Simulation summary

PET-OMat-S (machine-learned potential) gives CsOsBr6 [R-3m, #166] (external pressure of 1 GPa) a mean atomic volume of 35.6 Å3/atom.

PBEsol+DMFT predicts that YLuFe2CGe2 [Cm, #8] has a largest long-lived d-shell local moment in the paramagnetic state of 0.202 μ_B, a highest instantaneous on-site magnetic moment of the d electrons of 1.738 μ_B and an effective mass enhancement of 1.232.

HSE06 gives Bi2SO5 [P1, #1] (external pressure of 7.5 GPa) an effective mass of electrons of 0.55 m0.

LDA predicts that HfMn2Hg3 [P4/mmm, #123] has a mean density of states in a window of roughly ±0.4 eV centred on EF of 0.727 states/eV per atom and a largest local spin magnetic moment μ_spin of 3.619 μ_B.

HSE06 predicts that Zr2CoAs2 [P6_3/mmc, #194] has a mean density of states in a window of roughly ±0.2 eV centred on EF of 0.121 states/eV per atom and a largest local spin magnetic moment μ_spin of 1.153 μ_B.

OFR2 predicts that MnPt9Au2 [P4/mmm, #123] ((100) biaxial strain, ε∥ = +1.5%, ε⊥ = 0) has a mean density of states in a window of roughly ±0.4 eV centred on EF of 0.955 states/eV per atom, a spin polarization near the Fermi level of 5.18 % and a largest local spin magnetic moment μ_spin of 3.887 μ_B.

PBEsol gives CoPd2Ni9 [I4/mmm] (I4/mmm order with 67% unlike pairs) a magnetic moment of 0.67 μB/atom.

PBEsol+DMFT predicts that PdAuSn [F-43m, #216] (fixed AgAuSn cell) has a largest long-lived d-shell local moment in the paramagnetic state of 0.018 μ_B, a highest instantaneous on-site magnetic moment of the d electrons of 0.664 μ_B and an effective mass enhancement of 1.019.

PBEsol gives CdPtF6 [P-31c, #163] a lowest zone-centre optic mode frequency (negative when imaginary) of 68.28 cm⁻¹.

MACE-MPA-0 (machine-learned potential) predicts that Nb3Ru6AlAg2 [Immm, #71] has a mean atomic volume of 15.5 Å3/atom.

SG4 predicts that Sc3AuGa3Ge2 [P-62m, #189] has a mean atomic volume of 17.7 Å3/atom.

PBEsol gives Ti3NbZn8 [P3m1, #156] a mean atomic volume of 14.5 Å3/atom.

r²SCAN+SOC predicts that ScAsS2 [C2/c, #15] has a mean density of states in a window of roughly ±0.2 eV centred on EF of 0.202 states/eV per atom.

PET-OMat-S (machine-learned potential) predicts that NiRu3Co2 [Amm2] has a mean atomic volume of 12.3 Å3/atom.

PBEsol gives HfZr2Ru4Ge2Si2 [Immm, #71] a mean atomic volume of 15.7 Å3/atom.

r2SCAN predicts that ordered Mg0.5Zn0.5ZrPt2 [R3m, #160] (ordered, space group R3m, 50% unlike pairs) has a mean atomic volume of 17.2 Å3/atom.